Computed values

DFT (PBE) gives La<sub>2</sub>MnGaO<sub>6</sub> (space group P2<sub>1</sub>/c) a density of 6.62 g/cm³, an energy above competing phases of 39 meV/atom and a cohesive energy of 5.98 eV/atom. r2SCAN+rVV10 gives KTlPb<sub>2</sub>S<sub>3</sub> (space group Cc) a density of 6.01 g/cm³ and a cohesive energy of 3.40 eV/atom. DFT (PBE) predicts that Mn<sub>3</sub>S<sub>16</sub> (space group P-1) has a density of 2.14 g/cm³, an energy above competing phases of 61 meV/atom and a cohesive energy of 3.41 eV/atom. r2SCAN+U gives Li<sub>3</sub>Fe<sub>2</sub>O<sub>5</sub> (space group C2/m) a density of 4.03 g/cm³. DFT (PBE) gives cubic ErRh2Cd (space group Fm-3m, No. 225) a density of 11.22 g/cm³, an energy above competing phases of -5 meV/atom and a states at Fermi level of 0.58 per eV per atom. r2SCAN+U gives LiBi4CoO8 (space group P-1) a density of 8.82 g/cm³. r2SCAN+D4 predicts that Hg3SO4 (space group C2/m) has a density of 7.78 g/cm³ and an energy above competing phases of 42 meV/atom. r2SCAN+rVV10 predicts that K4HfMn2As4 (space group I-42m) has a density of 4.05 g/cm³, an energy above competing phases of 50 meV/atom and a cohesive energy of 3.39 eV/atom. r2SCAN+U gives Sr<sub>2</sub>MnGaO<sub>5</sub> (space group Ima2) a density of 5.25 g/cm³ and an energy above competing phases of -6 meV/atom. r2SCAN meta-GGA gives SmBeHS2 (space group P63mc) a density of 4.60 g/cm³. r2SCAN+U predicts that Na<sub>2</sub>CoTeO<sub>6</sub> (space group R3) has a density of 4.63 g/cm³ and an energy above competing phases of 19 meV/atom. r2SCAN+rVV10 predicts that Nb<sub>2</sub>Se (space group P4/nmm) has a density of 7.71 g/cm³, an energy above competing phases of 7 meV/atom, a cohesive energy of 6.04 eV/atom and a states at Fermi level of 0.61 per eV per atom. r2SCAN+rVV10 gives PdRhTe<sub>2</sub>I<sub>2</sub> (space group C2/m) a density of 6.80 g/cm³, an energy above competing phases of 19 meV/atom and a cohesive energy of 3.40 eV/atom. Experiment gives HgTe (zincblende, F-43m) a density of 8.07 g/cm³. r2SCAN+D4 predicts that HgTe (space group P3<sub>2</sub>21) has a density of 8.66 g/cm³ and an energy above competing phases of 23 meV/atom. r2SCAN meta-GGA gives LaRuRh<sub>2</sub>Ge<sub>2</sub> (space group Cmmm) a density of 9.36 g/cm³, an energy above competing phases of 56 meV/atom, a cohesive energy of 5.57 eV/atom and a states at Fermi level of 0.33 per eV per atom. r2SCAN+rVV10 gives Tl<sub>4</sub>CuO<sub>2</sub>I<sub>2</sub> (space group Fmmm) a density of 7.77 g/cm³ and a cohesive energy of 3.12 eV/atom. r2SCAN+D4 gives HgC<sub>2</sub>H<sub>6</sub> (space group Pnnm) a density of 3.90 g/cm³ and an energy above competing phases of 180 meV/atom. r2SCAN meta-GGA predicts that Ac<sub>2</sub>SnO<sub>2</sub>S<sub>3</sub> (space group Pnma) has a density of 6.51 g/cm³, an energy above competing phases of -64 meV/atom and a cohesive energy of 5.49 eV/atom. r2SCAN+rVV10 gives matlockite-type PbIF a density of 7.43 g/cm³, an energy above competing phases of -15 meV/atom and a cohesive energy of 3.50 eV/atom. r2SCAN meta-GGA predicts that Y<sub>2</sub>ScGe<sub>2</sub> (space group Pnma) has a density of 5.01 g/cm³, an energy above competing phases of 108 meV/atom, a cohesive energy of 4.86 eV/atom and a states at Fermi level of 0.42 per eV per atom. r2SCAN meta-GGA predicts that NaAg<sub>3</sub>O<sub>2</sub> (space group Ibam) has a density of 6.61 g/cm³, an energy above competing phases of -34 meV/atom and a cohesive energy of 3.13 eV/atom. r2SCAN+rVV10 gives Mg<sub>2</sub>BeSe<sub>3</sub> (space group Cmc2<sub>1</sub>) a density of 3.59 g/cm³, an energy above competing phases of 43 meV/atom and a cohesive energy of 3.86 eV/atom. r2SCAN meta-GGA predicts that HfTiMoN (space group P4/nmm) has a density of 9.98 g/cm³, a cohesive energy of 6.42 eV/atom and a states at Fermi level of 0.54 per eV per atom. r2SCAN meta-GGA predicts that BaAu<sub>4</sub>Al<sub>4</sub> (space group I4/m) (no spin) has a density of 8.98 g/cm³, a cohesive energy of 3.83 eV/atom and a states at Fermi level of 0.297 per eV per atom.